Simulation summary

Within r2SCAN+SOC, tetragonal Mg<sub>2</sub>Zn<sub>2</sub>SeTe<sub>3</sub> (P-4m2, no. 115) (sheared by +2.25% between the [100] and [001] axes) is found to have a calculated bandgap of 1.9 eV.
CoIn2Cu (P4/mmm) was studied in WC (remark: not the ground state), where its density of states N(E) averaged over approximately E<sub>F</sub> ± 0.2 eV equals 0.429 states/eV per atom, its avg. Fermi velocity v<sub>F</sub> equals 5.519 10⁵ m/s, its spin polarization near the Fermi level equals -19.00 % and its largest local magnetic moment (spin contribution) equals 0.767 Bohr magnetons.